DFT results

crystal  case  functional  remark  result
Rh_2 on bare Si(100)-p(2×2) with tilted (buckled) dimers  putative global minimum, including any reaction with the surface  GGA-PBEsol  the same calculation in r2SCAN+rVV10 missed its lab check; an atom lies within the surface; includes the cost of raising sunken adatoms to the surface; it reacts with the surface, and a lower structure may well be missing  cluster binding energy per atom vs. separated adatoms on the surface (positive = bound) -0.03 eV
W_4 adsorbed on NH-for-N substituted TiN(111) (the next N layer fully replaced by NH)  most favorable adsorption geometry found, cluster unreacted with the surface  RPBE  the same calculation in r2SCAN+rVV10 missed its lab check; a larger cell may hold a lower, longer shape; rests on an intact structure that is metastable against reacting with the surface; an idealized termination  cluster binding energy per atom vs. separated adatoms on the surface (positive = bound) 1.12 eV; E_detach (one atom to an isolated adatom) 2.35 eV; energy per metal atom referenced to the bulk phase of the metal 2.80 eV; cohesive energy per atom of the adsorbed cluster, including its bonding to the surface, vs. free atoms (positive = bound) 4.86 eV; fragmentation energy into adsorbed clusters of 2 and 2 atoms 2.89 eV